First-principles data

Zr on Hf's site next to Zr on Hf's site in HfO2 (Pca21) was studied in r²SCAN, where its pair binding energy ($\mathrm{Zr_{Hf}}^{×}$ + $\mathrm{Zr_{Hf}}^{×}$ ⇌ ($\mathrm{Zr_{Hf}}$-$\mathrm{Zr_{Hf}}$)$^{×}$, energy cost of separating the pair) equals 0.00 eV and its pair binding energy ($\mathrm{Zr_{Hf}}$′ + $\mathrm{Zr_{Hf}}^{×}$ ⇌ ($\mathrm{Zr_{Hf}}$-$\mathrm{Zr_{Hf}}$)′, energy cost of separating the pair) equals 0.15 eV.